DFT results

[r2SCAN+rVV10] Ca2BrCl3 [R-3m]: energy separation ΔE to the next valence band = 0.25 eV
[r2SCAN] AgMo2SbO8 [I-4]: energy separation ΔE to the next valence band = 0.10 eV
[r2SCAN+rVV10] Tl5SbSe4 [C2/m, no. 12]: energy separation ΔE to the next valence band = 0.45 eV
[r2SCAN+rVV10] C16H11N5S2 [P-1, no. 2]: energy separation ΔE to the next valence band = 0.05 eV
[r2SCAN] Zn2Na2TeO6 [C2/m, no. 12]: energy separation ΔE to the next valence band = 0.27 eV
[r2SCAN] YSm3Li4Se8 [R-3m, no. 166]: energy separation ΔE to the next valence band = 0.09 eV
[r2SCAN+rVV10] OsK2O2Br4 [I4/mmm, no. 139]: energy separation ΔE to the next valence band = 0.88 eV
[r2SCAN+rVV10] GaNH2 [P3m1, no. 156]: energy separation ΔE to the next valence band = 0.00 eV
[r2SCAN] VLiTeO6 [P-31c, no. 163]: energy separation ΔE to the next valence band = 0.00 eV
[r2SCAN+rVV10] RbCsSe3 [Cmc21, no. 36]: energy separation ΔE to the next valence band = 0.00 eV
[r2SCAN] HfCu3LiSe4 [P-43m, no. 215]: energy separation ΔE to the next valence band = 0.00 eV
[r2SCAN] PbBeGeO4 [Cm]: energy separation ΔE to the next valence band = 0.49 eV
[r2SCAN] ZnP [Pbca, no. 61]: energy separation ΔE to the next valence band = 0.00 eV
[r2SCAN+rVV10] Tl2TiSb2Se6 [C2/m]: energy separation ΔE to the next valence band = 0.74 eV
[r2SCAN] rocksalt LiCl: energy separation ΔE to the next valence band = 0.00 eV
[r2SCAN+rVV10] C12H18N4 [P21/c]: energy separation ΔE to the next valence band = 0.00 eV
[r2SCAN+rVV10] Al2AuCuTe4 [I-4, no. 82]: energy separation ΔE to the next valence band = 0.01 eV
[r2SCAN+rVV10] CsNa5Sb2 [Immm]: energy separation ΔE to the next valence band = 0.00 eV
[r2SCAN] orthorhombic perovskite PbSrO3: energy separation ΔE to the next valence band = 0.00 eV
[r2SCAN+rVV10] ZrTb2K2S6 [C2/m, no. 12]: energy separation ΔE to the next valence band = 0.00 eV
[r2SCAN] IrMgNaH4 [P21/m, no. 11]: energy separation ΔE to the next valence band = 0.61 eV
[r2SCAN] LiMg3P3O11 [Pnma, no. 62]: energy separation ΔE to the next valence band = 0.00 eV
[r2SCAN+rVV10] Cs2Rb4BiSb [P-6m2]: energy separation ΔE to the next valence band = 0.04 eV
[r2SCAN+rVV10] Bi2Tl3SbTe6 [C2/m, no. 12]: energy separation ΔE to the next valence band = 0.75 eV
[r2SCAN+rVV10] C7H3Li2NO4 [C2/c, no. 15]: energy separation ΔE to the next valence band = 0.00 eV
[r2SCAN] SiPN3 [Cc, no. 9]: energy separation ΔE to the next valence band = 0.00 eV
[r2SCAN+rVV10] C3H14F5N [P-1, no. 2]: energy separation ΔE to the next valence band = 0.00 eV
[r2SCAN+rVV10] C26H20N2O8 [P-1]: energy separation ΔE to the next valence band = 0.05 eV
[r2SCAN] TiAg2BaS4 [I222, no. 23]: energy separation ΔE to the next valence band = 1.58 eV
[r2SCAN] Ti2Ca2SrO7 [I4/mmm, no. 139]: energy separation ΔE to the next valence band = 0.03 eV
[r2SCAN+rVV10] C9H7NS2 [P21/c, no. 14]: energy separation ΔE to the next valence band = 0.00 eV
[r2SCAN+rVV10] AlSr2GeAs [P21/m, no. 11]: energy separation ΔE to the next valence band = 0.48 eV